DFT results

## non-crystalline SiO$_{2}$ with 4.1 surface OH groups per square nanometer, MoCl5 adsorbed on a full inhibitor layer of 1,3-diisopropylimidazol-2-ylidene (bound by IiPr + H* → C9H17N2*; 0.7 per nm²), lateral cell area: 1.45 nm²
transition-state theory on rev-vdW-DF2//r2SCAN+rVV10 results
remark: not checked against measurements; one patch of a glass that a learned potential made; the slab has a lower form; with estimated vibrations
Arrhenius activation energy of molecular desorption (400 °C): 1.98 eV
log10 of the rate constant of molecular desorption in s⁻¹ (250 °C): 0.0
log10 of the rate constant of molecular desorption in s⁻¹ (400 °C): 4.2
log10 of the rate constant of molecular desorption in s⁻¹ (550 °C): 6.9